DFT-PBEsol run on hexagonal zinc telluride (ZnTe) (space group P6422, #181) finished: electron effective mass = 0.05 m0; vs experiment: ZnTe (F-43m): electron mass = 0.12 m_e (average weighted mass)
DFT-PBEsol run on ZnAl4P4S (space group R3m) finished: electron effective mass = 0.35 m0
r2SCAN-L run on tetragonal strontium plumbate (SrPbO3) (space group I4/mcm, #140) finished: electron effective mass = 0.24 m0
DFT-r2SCAN run on cubic BiHgBaCs (space group F-43m, #216) finished: electron effective mass = 0.19 m0
DFT-HSE06 run on KNaSr2Cl6 (space group R3), +1.5% uniaxial strain along [11-20] finished: electron effective mass = 0.44 m0
r2SCAN+rVV10 run on monoclinic C10H2I2O2S2 (space group C2/c, #15) (remark: doubtful) finished: electron effective mass = 3.81 m0
PBEsol+D3 run on tetragonal Rb2GeClBr5 (space group I4mm, #107) finished: electron effective mass = 0.43 m0
DFT-r2SCAN run on rhombohedral ordered Hf0.6Ti0.4O2 (space group R-3m, #166) finished: electron effective mass = 1.75 m0
TASK run on rhombohedral GeBi2Te4 (space group R-3m, #166), -3.6% uniaxial strain parallel to [11-20] finished: electron effective mass = 0.20 m0
rVV10 run on monoclinic germanium tetrafluoride (GeF4) (space group C2/c, #15), (010) in-plane biaxial strain of +3% finished: electron effective mass = 0.73 m0
DFT-PBEsol run on orthorhombic ZrPbSe3 (space group Pnma, #62) finished: electron effective mass = 0.64 m0
vdW-DF-C09 run on trigonal zirconium molybdate (ZrMo2O8) (space group P-3m1, #164) finished: electron effective mass = 0.78 m0
DFT (LDA) run on monoclinic AlBr2I (space group C2/m, #12) finished: electron effective mass = 1.02 m0
WC run on rhombohedral ordered Sr0.5Ca0.5SO4 (space group R-3, #148), -1.6% uniaxial strain parallel to [0001] finished: electron effective mass = 0.50 m0
DFT-r2SCAN run on hexagonal In3ScC3 (space group P63/mmc, #194) finished: electron effective mass = 0.11 m0
DFT (LDA) run on tetragonal MnK2Cl4Br2 (space group I4/mmm, #139), +2.4% uniaxial strain parallel to [001] finished: electron effective mass = 0.67 m0
r2SCAN-L run on KYIn2I6 (space group R3) (remark: doubtful) finished: electron effective mass = 1.81 m0
r2SCAN+D3(BJ) run on trigonal ordered SnS1.5Se0.5 (space group P3m1, #156), (0001) in-plane biaxial strain of +1% finished: electron effective mass = 0.38 m0
LDA (VWN) run on trigonal GeBi2Sb2Te7 (space group P-3m1, #164) finished: electron effective mass = 0.11 m0
DFT-PBEsol run on trigonal Na2TeF6 (space group P-31c, #163) finished: electron effective mass = 1.84 m0
TM run on BeCdSiO4 (space group I-4) finished: electron effective mass = 0.40 m0
DFT-r2SCAN run on tetragonal Sr2Ca2AsBiO (space group I4mm, #107) finished: electron effective mass = 0.23 m0
LAK run on tetragonal tristrontium aluminate (Sr3Al2O6) (space group I4/mmm, #139), (100) in-plane biaxial strain of +1.2% finished: electron effective mass = 0.62 m0
DFT-r2SCAN run on orthorhombic SnCdMg2O4 (space group Imm2, #44) (remark: doubtful) finished: electron effective mass = 0.86 m0
vdW-DF3-opt1 run on monoclinic C4H8N2O3 (space group P21, #4), under an applied pressure of 2 GPa finished: electron effective mass = 2.72 m0
DFT-r2SCAN run on monoclinic Zr2LaNaO6 (space group C2/c, #15) finished: electron effective mass = 0.62 m0
DFT-r2SCAN run on tetragonal CrCs2F4 (space group I4/mmm, #139) (remark: not the ground state; doubtful) finished: electron effective mass = 2.98 m0
DFT-r2SCAN run on double perovskite strontium aluminum niobate, +3.6% uniaxial strain parallel to [111] finished: electron effective mass = 0.96 m0
DFT-r2SCAN run on rhombohedral Al6InSb7 (space group R3, #146) (remark: doubtful) finished: electron effective mass = 0.30 m0
r2SCAN+D3(BJ) run on orthorhombic nitrous oxide (N2O) (space group Pnma, #62), under +1.12% shear between [001] and [100] finished: electron effective mass = 1.89 m0
DFT-r2SCAN run on LiZnCdGaSe4 (space group I-4) finished: electron effective mass = 0.17 m0
r2SCAN+rVV10 run on W4S2Te3Se3 (space group Pm) finished: electron effective mass = 0.51 m0